TiRhCu (I4mm), (110) surface, 11.1 Å film by HSE → calculated E_gap 0.00 eV
Au5Cu3 (#123), (110)-oriented surface, 6.0 Å slab by HSE → calculated E_gap 0.00 eV
Ca6As3O2 (#69), Ge dopant on an As site (8-fold site), substituted fraction x = 1/9 by GGA-PBEsol → electronic density of states near the Fermi level (within about 0.4 eV) 0.461 states/eV per atom
FeBi2F8 (#12), (100)-oriented surface, 9.3 Å slab by GGA-PBEsol → work function 3.12 eV
Hf2Zr2Nb3N7 (#12) by HSE → calculated E_gap 0.00 eV
MgMnGe (P4/nmm), (100) surface, 9.6 Å film by DFT-LDA → work function 4.45 eV
Pb4SnSSe4 (C2/m), (010) surface, 6.4 Å film by HSE (remark: doubtful: it includes the strain energy of another functional's geometry) → surface energy σ 0.51 J/m^2
WCo2Ni, thin film exposing the (100) face, t_film ≈ 9 Å, surface ∥ parent {110}_tet, Fe replacing the outermost Co by DFT-LDA → work function 4.68 eV
BaCaAu2As2 (#164), neutral Au-site vacancy, 24-atom simulation cell, with respect to the elemental phases by GGA-PBEsol (remark: doubtful) → ΔE_f 0.87 eV
La8Ir3Te4Se (#166), neutral antisite Se on the Ir sublattice, 32-atom simulation cell, with respect to the elemental phases by HSE (remark: doubtful: it includes the strain energy of another functional's geometry) → ΔE_f -3.25 eV
PuRh3 (Pm-3m), (111) surface, 6.8 Å film by HISS (remark: doubtful: the cells may be in different spin or electronic states, so their differences needn't come from the stated change) → work function 3.75 eV
Cd5Se3Te2 (#160), (010)-oriented surface, 8.8 Å slab by GGA-PBEsol → surface energy σ 0.27 J/m^2
YZrN2 (#166), (11-20)-oriented surface, 13.2 Å slab by DFT-LDA → work function 2.14 eV
Zr6CO2 (#162) by GGA-PBEsol → V/N 15.8 A^3/atom
MgCd4S3Se2 (#160) by r²SCAN → hole effective mass (harmonic mean over directions) 0.398 m_0
NbMoSe2Te2 (#187), Fe dopant on a Nb site, substituted fraction x = 1/4 by r²SCAN+rVV10 (remark: doubtful: a missing or small moment may come from starting with too little spin, or none) → substitution energy 2.58 eV
ZnCdGe2P2As2 (#5) by mTASK → conduction-band effective mass 0.21 m_0
CsSrBr3 (R-3), (10-11) surface, 13.4 Å film by HSE → calculated lowest direct band-gap energy E_dir 5.192 eV
Cd5STe4 (#119), (100)-oriented surface, 4.5 Å slab by HSE → ionization energy 5.82 eV
Ga3Al4P6As (#8), neutral Al-site vacancy (site 1 of 4), 28-atom simulation cell by PBEsol+D3 (remark: doubtful) → cell spin magnetic moment 1.062 μ_B
InNH5OF4 (P-1), neutral H vacancy (site 3 of 5), 24-atom cell, from the pure elements by SevenNet-0 (machine-learned potential) → ΔE_f 2.52 eV
InGa3Al2N6 (#157), (10-10)-oriented surface, 14.5 Å slab by GGA-PBEsol → surface energy σ 2.06 J/m^2
LaCuO3 (#40), (010)-oriented surface, 19.0 Å slab by HSE → surface energy σ 0.98 J/m^2
Sc2Sb (P4/nmm) by HISS+SOC → calculated E_gap 0.00 eV